Calculated properties

α-cristobalite SiO2(101) with 4.9 single silanols per nm², etch step (*O)3SiF + HF(g) → (*O)2SiF2 + *OH (HF breaking the Si-O back bond; biaxially strained by +2%), 1.70 nm² cell
functional: rev-vdW-DF2//r2SCAN+rVV10
remark: not checked against measurements
adsorption energy before reaction (negative if bound): -0.68 eV
reaction energy (from the separated reactants to the product): -0.02 eV
reaction energy (from the separated reactants to the product, at the best site found): -0.34 eV

acetylacetone (enol) adsorbed on bare amorphous HfO2, coverage 0.84 per nm², reacted: split into C5H7O2 (on Hf) and H (on O), 1 O-H bond opened
functional: rev-vdW-DF2//r2SCAN+rVV10
remark: not checked against measurements; one small patch, and a learned potential made the glass; other products may be lower
reactive adsorption energy from the gas (negative if exothermic): -2.36 eV

Zn_Hf defect near the interface between amorphous HfO2 and the amorphous InGa3Zn2O8 beneath it, a-HfO2 side of interface 2, 5.6 Å in, bonded to 7 O, EF = E_VBM of amorphous InGa3Zn2O8, against elemental hcp Zn and hcp Hf
functional: r²SCAN
remark: one site in one model; not converged with the cell's size; not checked against measurements
formation energy (charge +2): 9.23 eV
formation energy (charge +1): 9.36 eV

nitrogen-doped polar orthorhombic ZrO2 (space group Pca2_1), N on 3.12% of anion sites, compensating V_O on 1.56% of O sites, (111) film at -2% biaxial strain, Zr32O61N2 cell, lowest unconstrained path found for polarization reversal in 32 formula units
functional: LDA
remark: not checked against measurements
switching barrier: 20.3 meV per formula unit

bixbyite In2O3, substitutional Pb impurity at the In site (Pb_In), In(C2) site, q = +1, without phonon-carrier scattering, n_def = 1e20 cm⁻³
functional: r2SCAN + T-matrix and Boltzmann transport
remark: this method missed its lab check on dopants that give free carriers
mean phonon-defect scattering rate from the mass change alone (0.5 THz): 0.010 ns⁻¹
mean phonon-defect scattering rate from the mass change alone (1 THz): 0.19 ns⁻¹
mean phonon-defect scattering rate from the mass change alone (1.5 THz): 1.2 ns⁻¹
mean phonon-defect scattering rate from the mass change alone (2 THz): 6.1 ns⁻¹
mean phonon-defect scattering rate from the mass change alone (3 THz): 34 ns⁻¹
mean phonon-defect scattering rate from the mass change alone (4 THz): 32 ns⁻¹

BN [F-43m], Ti on B's site, net spin 0 μB at charge +1 and 1 μB at charge 0
functional: HISS
remark: such values missed their lab check
emission width at 0 K (electron capture at charge +1): 0.65 eV
emission width at 0 K (hole capture at charge 0): 0.62 eV

amorphous oxide of In and Zn in the atomic ratio 1:2, O atom (bonded to 1 In and 2 Zn; to 2 In and 2 Zn without the defect; 2.23 Å from the defect) at an O vacancy (charge 0; the missing O was bonded to 2 In and 2 Zn; nearest metals Zn at 2.1 Å, Zn at 2.2 Å, In at 2.3 Å, In at 2.6 Å and Zn at 3.3 Å)
functional: r²SCAN
remark: such values missed their lab check; a learned potential made the glass
quadrupole coupling C_Q of ¹⁷O: -4.29 MHz
field-gradient asymmetry η: 0.66

gaseous InClBr2, name: dibromochloroindium
functional: G0W0@ωB97X-D3(BJ)//ωB97X-D3(BJ)
binding energy of occupied level 1 (counted from the highest, with levels of like energy grouped): 11.2 eV

Ta(CH3)3Cl2 + PH3 → Ta(CH3)3(PH2)Cl + HCl (gas-phase protonolysis)
functional: PBE0-D3(BJ)//ωB97X-D3(BJ)
remark: the same calculation in ωB97M-V missed its lab check on activation energies; the saddle lies below the separated products
activation enthalpy at 298 K (from separated reactants, singlet path): 121.6 kJ/mol

V_O–H complex near the Al2O3/4H-SiC(0001) interface, 0.8 Å deep in amorphous Al2O3 measured from interface 1, Al2O3 on the (0001) Si face of 4H-SiC
functional: HSE06
remark: one site in one model; the passivant doesn't stay bonded at the defect
net spin moment (charge state +2): 1 μB
length of the H atom's shortest bond, to O (charge state +2): 0.973 Å
intrinsic atomic orbital (IAO) charge of the H atom (charge state +2): 0.41 e
largest Hirshfeld spin of one atom, on Si (charge state +2): 0.49 μB

H3PO4-mediated Si–Ge bond hydrolysis in SiH(GeH3)(OH)–GeH3 (SiGe cluster model) in water, 3 extra explicit H2O, [etchant] = 1 M, direct route, no adduct
functional: ωB97M-V/C-PCM//B3LYP-D4
remark: this method missed its lab check; ωB97M-V's barriers for Ge and SiGe are far above those from measured etch rates
Gibbs energy barrier at 25 °C (largest rise from the reactants or any minimum reached first): 101.6 kJ/mol
log10 of the Eyring rate per bond in s⁻¹ (25 °C, 1 mol/L of etchant): -5.0

amorphous oxide of In and Ga in the atomic ratio 2:1, O atom (neighbours Ga at 1.89 Å (which has 5 O), Ga at 1.98 Å (5 O), In at 2.12 Å (5 O)), no defects, quench #6, broadening = 1 eV, energy calibrated to expt. ZnO peak
functional: r2SCAN with half a core hole
remark: such values missed their lab check; a learned potential made the glass
onset of the O K-edge absorption (where the cross-section reaches 0.25 Mb): 532.39 eV
centroid of the O K-edge absorption (over 528 to 548 eV): 538.98 eV
peak energy of the O K-edge absorption (1st of 2 peaks): 534.2 eV
peak energy of the O K-edge absorption (2nd of 2 peaks): 538.4 eV

zero-bias junction of FE HfO2(001) (Pca2_1) with Ti-terminated TiN(111) on both sides, 8 cation planes thick, rock-salt TiN strained to fit the film, abrupt single-domain model, polarization counted from cubic fluorite, with 1/2 O removed and 1/2 F added for each outermost cation at its top interface, polarized toward the top interface
functional: RPBE on r2SCAN+rVV10 geometries
remark: not checked against measurements
out-of-plane electric field in the film (negative if it opposes the polarization): -0.6 MV/cm

amorphous oxide of Ga and Zn in the atomic ratio 1:2, Zn atom (bonded to 3 O; 3.44 Å from the defect) at an O vacancy (charge 0; the missing O was bonded to 1 Ga and 3 Zn; nearest metals Zn at 1.5 Å, Ga at 1.7 Å, Zn at 2.2 Å, Zn at 2.2 Å and Zn at 3.3 Å)
functional: HSE06 on r2SCAN geometries
remark: such values missed their lab check; a learned potential made the glass
quadrupole coupling C_Q of ⁶⁷Zn: 53.1 MHz

wurtzite AlN [P63mc, No. 186], substitutional Ru impurity at the Al site (Ru_Al), charge +2, spin 1/2, about Cs symmetry, nucleus: Al with 4 N at 1.85 to 2.01 Å, 3.03 Å from the atom with the most spin
functional: HSE06
remark: the isotropic part lacks core polarization
principal ²⁷Al hyperfine value (smallest in size): 14.5 MHz
principal ²⁷Al hyperfine value (middle in size): 15.0 MHz
principal ²⁷Al hyperfine value (largest in size): 24.3 MHz

Al3Hf [I4/mmm], free-standing 0.7 nm thick (112) film, D022 structure, 3 atomic layers
functional: r²SCAN
remark: not checked against measurements
excess energy over the bulk crystal (0 K): 0.506 eV/atom
excess energy per nominal surface area (0 K): 1.68 J/m²